Au₃Y [Pmmn], Cu substitutional on Au (site 1 of 2), site fraction 1/24
functional: HISS
density of electronic states g(E) within roughly 0.4 eV on either side of the Fermi level: 0.293 states/eV per atom

Mg2HfPt3 [P-3m1]
functional: mBEEF
density of electronic states g(E) within roughly 0.4 eV on either side of the Fermi level: 0.458 states/eV per atom

SrAlSi2 [P-3m1]
functional: LDA
density of electronic states g(E) within roughly 0.4 eV on either side of the Fermi level: 0.214 states/eV per atom

IrAl3 [P63/mmc]
functional: vdW-DF-cx
density of electronic states g(E) within roughly 0.4 eV on either side of the Fermi level: 0.226 states/eV per atom

TiWNb₂Si₄ [Pmm2]
functional: PBEsol
density of electronic states g(E) within roughly 0.4 eV on either side of the Fermi level: 0.522 states/eV per atom

GaZn₂Ru₄Ge [P4/mmm]
functional: LDA (VWN)
density of electronic states g(E) within roughly 0.4 eV on either side of the Fermi level: 1.005 states/eV per atom

Hf₄SiN₂ [Cmcm], Al substitutional on Si, site fraction 1/4
functional: PBEsol
density of electronic states g(E) within roughly 0.4 eV on either side of the Fermi level: 0.387 states/eV per atom

D022 Al₃Nb [I4/mmm], As substitutional on Al (site 1 of 2), site fraction 1/27
functional: PBEsol
density of electronic states g(E) within roughly 0.4 eV on either side of the Fermi level: 0.242 states/eV per atom

Ta₅HfC₆ [C2/m], neutral C-site vacancy (site 1 of 2), calculated in a cell of 36 atoms
functional: SG4
density of electronic states g(E) within roughly 0.4 eV on either side of the Fermi level: 0.303 states/eV per atom

Ti₂WSiC₄ [Pm], Ge substitutional on C (next to 1 Si, 2 Ti and 1 W), site fraction 1/16
functional: PBEsol
density of electronic states g(E) within roughly 0.4 eV on either side of the Fermi level: 0.361 states/eV per atom

L12 Pd₃Ti, Nb substitutional on Ti, site fraction 1/8
functional: TM
remark: doubtful
density of electronic states g(E) within roughly 0.4 eV on either side of the Fermi level: 1.032 states/eV per atom

infinite-layer CuCaO₂, Rh substitutional on Cu, site fraction 1/8
functional: vdW-DF-C09
density of electronic states g(E) within roughly 0.4 eV on either side of the Fermi level: 0.316 states/eV per atom
spin polarisation in the vicinity of the Fermi level: -27.20 %
net spin magnetic moment per cell: 1.837 μ_B
maximum site-projected spin moment: 0.858 μ_B

Hf₆C₅O [C2/m]
functional: PBEsol
density of electronic states g(E) within roughly 0.4 eV on either side of the Fermi level: 0.196 states/eV per atom
Hill shear modulus: 192.0 GPa
Hill Young's modulus EH: 456.7 GPa
VRH Poisson's ratio: 0.190
polycrystalline longitudinal elastic wave velocity vl: 6.192 km s⁻¹
S-wave velocity of the polycrystalline material: 3.832 km s⁻¹

AlIn₂Sc₅ [I4/mmm], neutral native Sc interstitial, calculated in a cell of 32 atoms
functional: LDA
density of electronic states g(E) within roughly 0.4 eV on either side of the Fermi level: 1.155 states/eV per atom

Al₅₄Ir₁₇Ta [R3m]
functional: r2SCAN+SOC
density of electronic states g(E) within roughly 0.4 eV on either side of the Fermi level: 0.176 states/eV per atom

W₃NbS₆Te₂ [P3m1], N substitutional on S (site 2 of 6), site fraction 1/18
functional: r2SCAN+SOC
density of electronic states g(E) within roughly 0.4 eV on either side of the Fermi level: 0.337 states/eV per atom

Cu₃SrO₄ [Pm3̄n], Ga substitutional on Cu, site fraction 1/12
functional: PBEsol
density of electronic states g(E) within roughly 0.4 eV on either side of the Fermi level: 0.382 states/eV per atom

Ni₂PdCo [P4/mmm], Al substitutional on Co, site fraction 1/8
functional: r²SCAN
density of electronic states g(E) within roughly 0.4 eV on either side of the Fermi level: 0.992 states/eV per atom
spin polarisation in the vicinity of the Fermi level: -65.18 %
net spin magnetic moment per cell: 25.84 μ_B
maximum site-projected spin moment: 2.084 μ_B

Zr₄CN [F222]
functional: SCAN
density of electronic states g(E) within roughly 0.4 eV on either side of the Fermi level: 0.531 states/eV per atom

PtPdPTe₃ [C2/m]
functional: r2SCAN+D3(BJ)-ATM
density of electronic states g(E) within roughly 0.4 eV on either side of the Fermi level: 0.347 states/eV per atom
alloy formation enthalpy from the P3̄m1 parent compounds Pd₂PTe₃ and Pt₂PTe₃: 6.327 meV per atom

Ir₂RuY₄ [R3̄m], neutral Y-site vacancy (7-fold site), calculated in a cell of 28 atoms
functional: r²SCAN
density of electronic states g(E) within roughly 0.4 eV on either side of the Fermi level: 0.595 states/eV per atom

TiAl3-type InPd₃, Sb substitutional on Pd (site 2 of 2), site fraction 1/24
functional: PBEsol
density of electronic states g(E) within roughly 0.4 eV on either side of the Fermi level: 0.480 states/eV per atom

VMo2TaS8 [Pmm2], neutral Mo vacancy (site 1 of 2), 24-atom cell
functional: rVV10
density of electronic states g(E) within roughly 0.4 eV on either side of the Fermi level: 0.539 states/eV per atom
spin polarisation in the vicinity of the Fermi level: 4.64 %
net spin magnetic moment per cell: 0.842 μ_B
maximum site-projected spin moment: 0.371 μ_B

Rh₅Mo₃ [Amm2], Ta substitutional on Mo (site 3 of 3), site fraction 1/12
functional: vdW-DF2
density of electronic states g(E) within roughly 0.4 eV on either side of the Fermi level: 0.833 states/eV per atom